DFT results

Within DFT-r2SCAN, amorphous Ni61Si23Mg16 (remark: a learned potential made the glass; the density missed its lab check) is found to have a mean coordination by solid-angle shells of 12.127 and a mean bond length by solid-angle shells of 2.562 Å.

Within r2SCAN with HSE06 band edges, a tantalum antisite on the magnesium site in corundum-type Mg₄Ta₂O₉ (site 4d at 1/3 2/3 0.31, in the growth that favours it most) is found to have a defect formation energy at mid-gap of -2.06 eV.

O6 Os1 Sc1 Sr1 [P312] was studied in DFT-r2SCAN, where its Os-site V_zz equals 15.1 ×10²¹ V/m², its EFG asymmetry (Os) equals 0.07, its unsigned quadrupole coupling constant (QCC) of Os equals 313 MHz and its frequency of the uppermost Os NQR line equals 157 MHz.

Ag1 Pu1 Rb1 S3 [Cmcm] was studied in r2SCAN+rVV10 shifted to the HSE06 gap, where its α_direct at λ = 589 nm equals 19 per μm.

Within DFT-r2SCAN, gamma′-Ni₄N is found to have an electron occupation of the 3d subshell per nickel atom of 8.7, a band center ε_3d − E_F of occupied Ni states of -2.00 eV, an electron occupation of the 2p subshell per nitrogen atom of 4.3 and a band center ε_2p − E_F of occupied N states of -7.00 eV.

Ir1 Nb2 Si2 [C2/m] was studied in DFT-r2SCAN, where its Ir-site V_zz equals 11.5 ×10²¹ V/m², its EFG asymmetry (Ir) equals 0.71, its unsigned quadrupole coupling constant (QCC) of Ir equals 227 MHz and its frequency of the uppermost Ir NQR line equals 122 MHz.

The 193Ir Mössbauer spectrum of Ge2 Ir1 Zr1 [Immm] was studied in DFT-r2SCAN, where its ΔE_Q(Ir) equals 0.89 mm/s, its Ir-site V_zz equals 5.18 ×10²¹ V/m² and its EFG asymmetry (Ir) equals 0.85.

Rh(111)/LaScO₃(010) was studied in r2SCAN+rVV10, where its interface spacing equals 1.67 angstrom.

cubic Nb₃Ge(100)/tetragonal NbP(001) was studied in r2SCAN+rVV10 (remark: the work of separation and contact potential missed their lab checks), where its work of separation (WoS) equals 2.90 J m-2 and its contact potential difference (CPD) equals -0.92 eV.

Within r2SCAN with HSE06 band edges, interstitial silver in Ag2 Cd1 O4 [I4₁/a] (in equilibrium with the phases into which the crystal would decompose) is found to have a defect formation energy of the +1 charge state for E_F at the valence band edge of 0.91 eV.

B2 Ba1 S6 Te2 [P1̄] was studied in r2SCAN+rVV10 shifted to the HSE06 gap, where its α_direct at λ = 589 nm equals 12 per μm.

Cl5 K1 N1 O1 Os1 [P2₁/m] was studied in r2SCAN+rVV10 shifted to the HSE06 gap, where its α_direct at λ = 589 nm equals 21 per μm.